compound, space group, method, r2SCAN energy change on adsorption of H2 without dissociation [eV]
(11-20)-oriented Mo6NdAs2S6 surface, "R-3, #148", r2SCAN meta-GGA, -0.44